Calculated properties

tetragonal MgAu2SnS4 (I-42m, tetragonal) | r2SCAN+rVV10 | volume per atom 23 Å3/atom
tetragonal LiOsAs (P4/nmm, tetragonal) | r2SCAN+rVV10 | theoretical band gap 0.0 eV
L10 MgIn | r²SCAN | electrical resistivity due to phonon scattering at 300 K along the least resistive direction 5.06 uOhm cm | maximum-to-minimum directional resistivity ratio 1.23 | r2SCAN electron-phonon resistivity at 77 K in the Ziman approximation 1.09 uOhm cm | phonon-limited (1/ρ)(dρ/dT) at T = 300 K from r2SCAN 0.347 % per K | electron transport lifetime τ_tr at 300 K (Drude model, r2SCAN) 9.8 fs | plasma energy ħω_p (r2SCAN) 9.63 eV
monoclinic Pb2GeS4 (P21/c, monoclinic) | r2SCAN, of the electrons alone, at long wavelengths | refractive index anisotropy (Δn) 0.212 | RI 2.746
LuAl3O6 (R3) | an independent-particle absorption spectrum (r2SCAN, shifted to HSE06's gap) | α at λ = 589 nm 0.00 per μm | Δn at 589 nm 0.033 | theoretical optical absorption edge minus bandgap 0.11 eV
tetragonal Rb3Ba4O (P4/mmm, tetragonal) | r2SCAN+rVV10 | theoretical band gap 0.0 eV
monoclinic TiReO5(CN) (Cm, monoclinic) | r2SCAN+rVV10 | minimum optical vibrational frequency 33 cm^-1 | highest zone-centre phonon wavenumber with the longitudinal-optical (LO) correction 2290 cm^-1 | total bandwidth of hyperbolic dispersion 617 cm^-1 | frequency of the softest polar mode 33 cm^-1
trigonal YAgMgCl6 (P312, trigonal) | r2SCAN+rVV10 | calculated density 3.21 g/cc | E_compound − E_competing phases 23 meV atom⁻¹ | cohesion energy 3.98 eV/atom
Na2BaNb2O7 (I4/mmm) | r²SCAN (remark: without LO-TO splitting) | highest Γ-point phonon frequency 868 cm^-1
tetragonal NiPtIn2Sn2 (P-4m2, tetragonal) | r2SCAN, for the best-conducting or the mean polarisation (remark: above a zero of ε1 at 1.70 eV that is too damped to count) | energy of the first plasmon for the polarisation of highest conductivity or averaged over polarisations 13.61 eV
hexagonal LiSc3Al3Ge2 (P-62m, hexagonal) | GGA-PBEsol | magnetization M 0.0 μB/atom
orthorhombic AcNiSn2 (Cmcm, orthorhombic) | PBEsol with the coupling to phonons | γ 6.47 mJ/(mol K²)
NiPd2Be3 (P-3m1) | r²SCAN | calculated density 7.98 g/cc | E_compound − E_competing phases 35 meV atom⁻¹ | cohesion energy 4.54 eV/atom | total density of states (TDOS) at E_F 0.49 per eV per atom
beta-K2SO4-type cesium tetrachlorozincate | r2SCAN+rVV10 | volume per atom 32 Å3/atom
trigonal NiZrSe2 (P3m1, trigonal) | r²SCAN | volume per atom 23 Å3/atom
orthorhombic K3NbO4 (Pmn21, orthorhombic) | r²SCAN (remark: without LO-TO splitting) | highest Γ-point phonon frequency 814 cm^-1